Computed values

NH2 on clean RuAl(110), non-dissociative adsorption, θ = 1.00 nm⁻²
functional: vdW-DF2
remark: the same calculation in r2SCAN+rVV10 missed its lab check
E_ads (negative for stable adsorption): -2.61 eV

gas-phase dissociative ionization e⁻ + Mo(NtBu)2(NMe2) → Mo(NtBu)2 + NMe2⁺ + 2 e⁻
functional: ωB97M-V//ωB97X-D3(BJ)
remark: not checked against measurements; a ground state's spin is unsure; the ion is taken intact, though it has a lower isomer
thermodynamic energy threshold E_thr at 0 K: 12.44 eV